Simulation summary

- (110)-oriented beta-manganese monoboride surface: r²SCAN E<sub>vac</sub> − E<sub>F</sub> 4.5 eV
- Sc<sub>2</sub>SnTe<sub>5</sub> (space group C2/m): r2SCAN+rVV10 D<sub>calc</sub> 5.67 g/cc, energy relative to the most stable decomposition products 50 meV atom⁻¹, atomization energy per atom 3.98 eV atom⁻¹, Fermi-level density of states 0.24 per eV per atom
- barium hexafluorostannate (space group F-43m): r²SCAN D<sub>calc</sub> 4.32 g/cc, atomization energy per atom 4.56 eV atom⁻¹
- HfTi<sub>2</sub>Fe<sub>2</sub>Rh<sub>3</sub>Sn<sub>3</sub> (space group Imm2): r²SCAN volume per atom 17 Å^3/atom